First-principles data

alpha-Fe2O3 was studied in r²SCAN+U, where its m*_DOS (electrons) equals 26 m₀, its effective density of states at the conduction band edge at room temperature equals 3.3e+21 per cm³, its CB1–CB2 separation within the CBM spin channel equals 0.01 eV, its valence-band hole effective mass equals 1.8 m₀, its hole density-of-states effective mass equals 5.9 m₀ and its effective density of states in the valence band at room temperature equals 3.6e+20 per cm³.
Within DFT (r2SCAN), Cs2RbFe(CN)6 (P21/c) is found to have a m*_DOS (electrons) of 6.8 m₀, an effective density of states at the conduction band edge at room temperature of 4.4e+20 per cm³, a CB1–CB2 separation within the CBM spin channel of 0.00 eV, an energy of the opposite-spin conduction band minimum above the CBM of 3.21 eV, a hole density-of-states effective mass of 13 m₀ and an effective density of states in the valence band at room temperature of 1.2e+21 per cm³.
Within r²SCAN+rVV10, N2O4 (P-1) is found to have a m*_DOS (electrons) of 5.7 m₀, an effective density of states at the conduction band edge at room temperature of 3.4e+20 per cm³, an energy distance from the lowest conduction band to the next of 0.84 eV, a valence-band hole effective mass of 1.6 m₀, a hole density-of-states effective mass of 5.8 m₀ and an effective density of states in the valence band at room temperature of 3.5e+20 per cm³.
CuHgPaTe3 (P21/m) was studied in r²SCAN+rVV10, where its m*_DOS (electrons) equals 14 m₀, its effective density of states at the conduction band edge at room temperature equals 1.4e+21 per cm³, its energy distance from the lowest conduction band to the next equals 0.00 eV, its valence-band hole effective mass equals 1.9 m₀, its hole density-of-states effective mass equals 5.9 m₀ and its effective density of states in the valence band at room temperature equals 3.6e+20 per cm³.
Within r²SCAN+rVV10, C8H7N3O2 (P-1) is found to have a m*_DOS (electrons) of 9.8 m₀, an effective density of states at the conduction band edge at room temperature of 7.7e+20 per cm³, an energy distance from the lowest conduction band to the next of 0.08 eV, a valence-band hole effective mass of 2.8 m₀, a hole density-of-states effective mass of 5.6 m₀ and an effective density of states in the valence band at room temperature of 3.3e+20 per cm³.
Rb2TlScF6 (R-3) was studied in DFT (r2SCAN), where its m*_DOS (electrons) equals 2.6 m₀, its effective density of states at the conduction band edge at room temperature equals 1.1e+20 per cm³, its energy distance from the lowest conduction band to the next equals 0.67 eV, its valence-band hole effective mass equals 1.9 m₀, its hole density-of-states effective mass equals 4.1 m₀ and its effective density of states in the valence band at room temperature equals 2e+20 per cm³.
NdSI (R-3m) was studied in r²SCAN+rVV10, where its m*_DOS (electrons) equals 3.7 m₀, its effective density of states at the conduction band edge at room temperature equals 1.8e+20 per cm³, its energy distance from the lowest conduction band to the next equals 0.65 eV, its valence-band hole effective mass equals 0.92 m₀, its hole density-of-states effective mass equals 0.91 m₀ and its effective density of states in the valence band at room temperature equals 2.2e+19 per cm³.
Within DFT (r2SCAN), Bi2InO4Cl (P4/mmm) is found to have a m*_DOS (electrons) of 0.29 m₀, an effective density of states at the conduction band edge at room temperature of 3.9e+18 per cm³, an energy distance from the lowest conduction band to the next of 1.77 eV, a valence-band hole effective mass of 1.0 m₀, a hole density-of-states effective mass of 1.8 m₀ and an effective density of states in the valence band at room temperature of 6.2e+19 per cm³.
Na3Tb2DyS6 (C2/m) was studied in DFT (r2SCAN), where its m*_DOS (electrons) equals 1.4 m₀, its effective density of states at the conduction band edge at room temperature equals 4e+19 per cm³, its energy distance from the lowest conduction band to the next equals 0.42 eV, its valence-band hole effective mass equals 1.1 m₀, its hole density-of-states effective mass equals 2.1 m₀ and its effective density of states in the valence band at room temperature equals 7.7e+19 per cm³.
C14H7Cl2FN2O3 (P-1) was studied in r²SCAN+rVV10, where its m*_DOS (electrons) equals 7.5 m₀, its effective density of states at the conduction band edge at room temperature equals 5.2e+20 per cm³, its energy distance from the lowest conduction band to the next equals 0.14 eV, its valence-band hole effective mass equals 8.4 m₀, its hole density-of-states effective mass equals 7.7 m₀ and its effective density of states in the valence band at room temperature equals 5.4e+20 per cm³.
CaMg2RuH8 (P-3m1) was studied in DFT (r2SCAN), where its m*_DOS (electrons) equals 1.5 m₀, its effective density of states at the conduction band edge at room temperature equals 4.4e+19 per cm³, its energy distance from the lowest conduction band to the next equals 1.21 eV, its valence-band hole effective mass equals 1.1 m₀, its hole density-of-states effective mass equals 2.8 m₀ and its effective density of states in the valence band at room temperature equals 1.2e+20 per cm³.
Within DFT (r2SCAN), SrCdP2O7 (P21/c) is found to have a m*_DOS (electrons) of 0.58 m₀, an effective density of states at the conduction band edge at room temperature of 1.1e+19 per cm³, an energy distance from the lowest conduction band to the next of 0.52 eV, a valence-band hole effective mass of 7.2 m₀, a hole density-of-states effective mass of 9.9 m₀ and an effective density of states in the valence band at room temperature of 7.8e+20 per cm³.
Within DFT (r2SCAN), SrGe2F6 (C2/c) is found to have a m*_DOS (electrons) of 1.9 m₀, an effective density of states at the conduction band edge at room temperature of 6.4e+19 per cm³, an energy distance from the lowest conduction band to the next of 0.22 eV, a valence-band hole effective mass of 6.5 m₀, a hole density-of-states effective mass of 6.8 m₀ and an effective density of states in the valence band at room temperature of 4.4e+20 per cm³.
Within r²SCAN+U, CaY3Ti4O12 (P1) is found to have a m*_DOS (electrons) of 2.6 m₀, an effective density of states at the conduction band edge at room temperature of 1.1e+20 per cm³, a CB1–CB2 separation within the CBM spin channel of 0.10 eV, an energy of the opposite-spin conduction band minimum above the CBM of 0.01 eV, a valence-band hole effective mass of 6.8 m₀ and a hole density-of-states effective mass of 7.5 m₀.
ordered Ba0.25Ca0.75F2 (Pm-3m) was studied in DFT (r2SCAN), where its m*_DOS (electrons) equals 0.60 m₀, its effective density of states at the conduction band edge at room temperature equals 1.2e+19 per cm³, its energy distance from the lowest conduction band to the next equals 0.40 eV, its valence-band hole effective mass equals 2.6 m₀, its hole density-of-states effective mass equals 5.4 m₀ and its effective density of states in the valence band at room temperature equals 3.1e+20 per cm³.
NaCuF5 (C2/c) was studied in DFT (r2SCAN), where its m*_DOS (electrons) equals 4.0 m₀, its effective density of states at the conduction band edge at room temperature equals 2e+20 per cm³, its CB1–CB2 separation within the CBM spin channel equals 0.10 eV, its valence-band hole effective mass equals 0.86 m₀, its hole density-of-states effective mass equals 4.8 m₀ and its effective density of states in the valence band at room temperature equals 2.7e+20 per cm³.